Calculated properties

ZnCd4S5 (I-4) by HSE06 -> density 4.617 g/cm3, avg. NN distance rNN 2.452 Å, lattice parameter a 9.159 Å, c lattice constant 5.791 Å, average distance from S to its 4 nearest neighbors 2.510 Å
In2AlB3P3Sb3 (#157) by HSE06 -> density 4.974 g/cm3, avg. NN distance rNN 2.187 Å, lattice parameter a 6.648 Å, c lattice constant 6.518 Å, average distance from In to its 4 nearest neighbors 2.567 Å, average distance from Al to its 4 nearest neighbors 2.419 Å
V12As3P (Fm-3) by r2SCAN -> density 7.003 g/cm3, avg. NN distance rNN 2.390 Å, lattice parameter a 9.369 Å, average distance from P to its 12 nearest neighbors 2.585 Å, average distance from As to its 12 nearest neighbors 2.630 Å
ordered ZnSi0.75Ge0.25O3 (#146) by HSE06 -> density 5.871 g/cm3, avg. NN distance rNN 1.826 Å, lattice parameter a 4.882 Å, c lattice constant 25.09 Å, average distance from Ge to its 6 nearest neighbors 1.890 Å, average distance from Si to its 6 nearest neighbors 1.807 Å
HfZrCo2Zn2 (Pm) by r2SCAN -> density 9.586 g/cm3, avg. NN distance rNN 2.557 Å, average distance from Zr to its 15 nearest neighbors 2.963 Å, average distance from Hf to its 15 nearest neighbors 2.962 Å
Cu4CaAs2 (#136) by r2SCAN -> density 6.789 g/cm3, avg. NN distance rNN 2.525 Å, lattice parameter a 7.454 Å, c lattice constant 3.910 Å, average distance from As to its 6 nearest neighbors 2.476 Å
Bi4ScZr3Cd4 (#121) by r2SCAN -> density 8.711 g/cm3, avg. NN distance rNN 3.040 Å, lattice parameter a 6.509 Å, c lattice constant 14.44 Å, average distance from Sc to its 12 nearest neighbors 3.164 Å, average distance from Zr to its 12 nearest neighbors 3.165 Å
ordered VSe0.75S0.25 (#6) by r2SCAN -> density 6.381 g/cm3, avg. NN distance rNN 2.409 Å, lattice parameter a 5.907 Å, cell parameter along the b axis 3.335 Å, c lattice constant 6.245 Å, angle between the a and c axes of the conventional cell 90.65 deg
Al4Cu4Pt2IrCoZr4 (#121) by r2SCAN -> density 9.230 g/cm3, avg. NN distance rNN 2.648 Å, lattice parameter a 6.249 Å, c lattice constant 12.61 Å, average distance from Ir to its 8 nearest neighbors 2.732 Å, average distance from Co to its 8 nearest neighbors 2.643 Å
Bi3SbW2O12 (#8) by PBEsol -> density 8.902 g/cm3, avg. NN distance rNN 2.033 Å, lattice parameter a 16.02 Å, cell parameter along the b axis 3.803 Å, c lattice constant 8.152 Å, angle between the a and c axes of the conventional cell 100.7 deg
ordered NaInAs0.75P0.25 (#1) by HSE06 -> density 4.194 g/cm3, avg. NN distance rNN 2.765 Å, lattice parameter a 5.597 Å, cell parameter along the b axis 8.165 Å, c lattice constant 8.499 Å, average distance from P to its 7 nearest neighbors 2.878 Å
Ag2AuSn (Cmcm) by r2SCAN -> density 11.31 g/cm3, avg. NN distance rNN 2.839 Å, lattice parameter a 3.126 Å, cell parameter along the b axis 10.89 Å, c lattice constant 9.174 Å, average distance from Au to its 8 nearest neighbors 2.886 Å
Cu6Pt (#148) by r2SCAN -> density 11.31 g/cm3, avg. NN distance rNN 2.539 Å, lattice parameter a 6.808 Å, c lattice constant 6.324 Å, average distance from Cu to its 12 nearest neighbors 2.574 Å
NaLi3Be4Sb4 (I4mm) by HSE06 -> density 4.154 g/cm3, avg. NN distance rNN 2.677 Å, lattice parameter a 5.767 Å, c lattice constant 13.63 Å, average distance from Na to its 9 nearest neighbors 3.065 Å, average distance from Li to its 9 nearest neighbors 3.019 Å
ordered CoSe0.75S1.25 (#146) by r2SCAN -> density 6.035 g/cm3, avg. NN distance rNN 2.301 Å, lattice parameter a 7.870 Å, c lattice constant 9.740 Å, average distance from S to its 4 nearest neighbors 2.310 Å, average distance from Se to its 4 nearest neighbors 2.368 Å
Cu6Ag2Rh3Ni (#107) by r2SCAN -> density 10.23 g/cm3, avg. NN distance rNN 2.582 Å, lattice parameter a 3.816 Å, c lattice constant 21.51 Å, average distance from Rh to its 12 nearest neighbors 2.618 Å, average distance from Ni to its 12 nearest neighbors 2.590 Å
MoW2ZrSe5S3 (#6) by r2SCAN+D3(BJ) -> density 7.044 g/cm3, avg. NN distance rNN 2.486 Å, lattice parameter a 5.799 Å, cell parameter along the b axis 3.324 Å, c lattice constant 12.79 Å, angle between the a and c axes of the conventional cell 91.20 deg
Pb3MoO8 (#71) by r2SCAN -> density 8.255 g/cm3, avg. NN distance rNN 2.034 Å, lattice parameter a 6.817 Å, cell parameter along the b axis 7.018 Å, c lattice constant 7.111 Å, average distance from Pb to its 6 nearest neighbors 2.259 Å
Ga8SeS7 (Cm) by rev-vdW-DF2 -> density 4.022 g/cm3, avg. NN distance rNN 2.358 Å, lattice parameter a 31.87 Å, cell parameter along the b axis 3.626 Å, c lattice constant 6.276 Å, angle between the a and c axes of the conventional cell 101.4 deg
In4Pd4AgZnAu2 (#8) by r2SCAN -> density 11.57 g/cm3, avg. NN distance rNN 2.726 Å, lattice parameter a 13.97 Å, cell parameter along the b axis 4.515 Å, c lattice constant 7.952 Å, angle between the a and c axes of the conventional cell 123.8 deg
Fe2PdNi5 (#139) by PBEsol -> density 9.443 g/cm3, avg. NN distance rNN 2.512 Å, lattice parameter a 5.042 Å, c lattice constant 7.079 Å, average distance from Ni to its 12 nearest neighbors 2.515 Å, average distance from Pd to its 12 nearest neighbors 2.515 Å
SmLaN2 (#123) by PBEsol -> density 7.814 g/cm3, avg. NN distance rNN 2.561 Å, average distance from Sm to its 6 nearest neighbors 2.564 Å, average distance from La to its 6 nearest neighbors 2.564 Å
Bi2In (#191) by r2SCAN -> density 9.421 g/cm3, avg. NN distance rNN 3.297 Å, average distance from Bi to its 11 nearest neighbors 3.520 Å
Hf4P5 (#87) by r2SCAN -> density 8.225 g/cm3, avg. NN distance rNN 2.578 Å, lattice parameter a 8.208 Å, c lattice constant 5.207 Å, average distance from Hf to its 6 nearest neighbors 2.604 Å
B2Al8P2Sb7As (Pm) by r2SCAN -> density 4.124 g/cm3, avg. NN distance rNN 2.441 Å, lattice parameter a 7.106 Å, cell parameter along the b axis 4.103 Å, c lattice constant 17.10 Å, angle between the a and c axes of the conventional cell 97.93 deg
TaHf2S4TeSe (Cm) by r2SCAN+D3(BJ) -> density 6.923 g/cm3, avg. NN distance rNN 2.553 Å, lattice parameter a 18.39 Å, cell parameter along the b axis 3.524 Å, c lattice constant 6.773 Å, angle between the a and c axes of the conventional cell 107.4 deg
ordered Nb3Sn0.5Ge0.5C (#38) by r2SCAN -> density 8.286 g/cm3, avg. NN distance rNN 2.309 Å, lattice parameter a 8.512 Å, cell parameter along the b axis 3.329 Å, c lattice constant 10.93 Å, average distance from Sn to its 8 nearest neighbors 2.859 Å
CuBaSO (#47) by r2SCAN -> density 5.135 g/cm3, avg. NN distance rNN 2.401 Å, average distance from O to its 2 nearest neighbors 2.218 Å, average distance from S to its 2 nearest neighbors 2.185 Å
Fe2NiPt4In (Fmmm) by r2SCAN -> density 15.14 g/cm3, avg. NN distance rNN 2.649 Å, lattice parameter a 7.540 Å, cell parameter along the b axis 7.858 Å, c lattice constant 15.78 Å, average distance from Fe to its 12 nearest neighbors 2.718 Å
SnCSi6 (#24) by r2SCAN -> density 3.381 g/cm3, avg. NN distance rNN 2.184 Å, lattice parameter a 5.279 Å, cell parameter along the b axis 5.376 Å, c lattice constant 20.72 Å, average distance from C to its 4 nearest neighbors 1.983 Å
Pd3PtTe2Se6 (#1) by r2SCAN+D3(BJ) -> density 8.187 g/cm3, avg. NN distance rNN 2.547 Å, lattice parameter a 6.283 Å, cell parameter along the b axis 6.292 Å, c lattice constant 7.620 Å, average distance from Te to its 3 nearest neighbors 2.655 Å
NiCoFe2Ge8 (#71) by r2SCAN -> density 6.696 g/cm3, avg. NN distance rNN 2.294 Å, lattice parameter a 6.182 Å, cell parameter along the b axis 8.061 Å, c lattice constant 8.066 Å, average distance from Co to its 6 nearest neighbors 2.301 Å